Computed values

Ti₅Ge (Cmmm, orthorhombic) / r²SCAN (remark: metallic, and in good metals electrons carry most of the heat) / electronic thermal conductivity κe at 300 K estimated using the Wiedemann-Franz law: 10 W/m·K / bulk modulus divided by modulus of rigidity: 2.23 / vl: 5.92 km/s / transverse sound velocity: 3.14 km/s / mean sound speed: 3.51 km/s / Debye temp.: 410 K / minimum phonon thermal conductivity: 1.0 W/m·K
Rh₂CuSn (P4/mmm, tetragonal), Sn-119 Mossbauer data / r²SCAN / δ(Sn) relative to CaSnO₃ or SnO₂: 1.34 mm/s / Sn quadrupole splitting: -0.44 mm/s / tin electric field gradient (Vzz): 5.34 ×10²¹ V/m² / EFG asymmetry (Sn): 0.00
CaAl₂Te₄ (Cccm, orthorhombic) / r2SCAN + spin-orbit coupling / r2SCAN gap with SOC: 1.66 eV
SrBON (P2₁/c, monoclinic) / r2SCAN + spin-orbit coupling / spin-splitting energy ΔE (VB): 0.00 meV / valence-band spin-splitting coefficient α: 0.00 eV Å / magnitude of the conduction-band spin splitting: 0.00 meV / conduction-band spin-splitting coefficient α: 0.00 eV Å
MnGaF₅·2H₂O (Imma, orthorhombic) / r2SCAN+U / elastic constant C11: 149 GPa / elastic constant C12: 58.7 GPa / elastic constant C13: 44.7 GPa / elastic constant C22: 86.1 GPa / elastic constant C23: 39.1 GPa / elastic constant C33: 73.3 GPa
Mg(BF4)2 (C2/c) / r2SCAN+rVV10 / magnesium electric field gradient (Vzz): 0.87 ×10²¹ V/m² / EFG asymmetry (Mg): 0.81 / absolute value of the nuclear quadrupole coupling constant of magnesium: 4.20 MHz / highest zero-field quadrupole resonance frequency of the Mg nuclei: 1.15 MHz / boron electric field gradient (Vzz): -0.83 ×10²¹ V/m² / EFG asymmetry (B): 0.07
Sc₃Zn₄In₂ (C2/m, monoclinic) / r²SCAN / Sc 3d partial density of states at the Fermi level per eV per Sc atom: 1.14 / Zn 3d partial density of states at the Fermi level per eV per Zn atom: 0.013 / In 5s partial density of states at the Fermi level per eV per In atom: 0.008 / In 5p partial density of states at the Fermi level per eV per In atom: 0.28
YFe4Al (F-43m) / r2SCAN + spin-orbit coupling / spin-only magnetisation: 1.22 T
Ni₁₂GaSi₃ (P4/mmm, tetragonal) / r²SCAN / total magnetic moment per atom: 0.10 μ_B/atom
Pb₅AuCl₁₂ (C2/m, monoclinic) / r2SCAN+rVV10 / absolute local spin moment on Au including SOC: 0.44 μ_B
ordered V₂W₂.₅Mo₀.₅ (C2/m, monoclinic) / r²SCAN / g(EF): 0.63 per eV per atom
CsNO₂ (P3₁21, trigonal) / r²SCAN / m* of holes parallel to the (001) plane: 5.8 m_0 / m*h,∥c: 4.7 m_0